First-principles data

crystal & space group & system & theory & remark & calculated band gap E$_g$ [eV] \\
\hline
MgCdGe & F$\bar{4}$3m & +2.25% uniaxial strain along [111], other dimensions held & HSE06 & - & 0.00 \\
BaAgPO4 & I-4 & - & r2SCAN & - & 2.81 \\
Ti$_2$Se$_3$ & R$\bar{3}$m & +2% uniaxial strain along [11-20], other dimensions held & HISS & - & 0.00 \\
Y$_3$NiZn$_2$Al$_3$ & P$\bar{6}$2m & -2% uniaxial strain along [0001] & r2SCAN & - & 0.00 \\
Ge$_2$Sb$_2$Se$_5$ & Cm & +1% uniaxial strain along [100] & LDA & doubtful: the gap is so narrow that the bands may be crossed or inverted & 0.07 \\
K$_2$LiAg$_3$V$_2$O$_8$ & P$\bar{4}$ & +1% biaxial strain in the (001) plane & HSE06 & - & 3.10 \\
Ba2YAgO4 & P4/mmm & at 5 GPa & rSCAN & - & 2.10 \\
SrMg$_4$O$_5$ & C2/m & +3% biaxial strain in the (001) plane & SCAN+rVV10 & - & 4.07 \\
Mn3NP & Cmcm & no spin & HSE12 & - & 0.00 \\
Y5HfN6 & C2/m & at 5 GPa & HSE12s & - & 0.00 \\
ScAl$_2$Ga$_2$N$_5$ & I$\bar{4}$m2 & -0.5% biaxial strain in the (001) plane & PBEsol & - & 2.43 \\
Ba$_3$SrMg$_4$ & P4/mmm & +1.5% uniaxial strain along [001] & PBEsol & - & 0.00 \\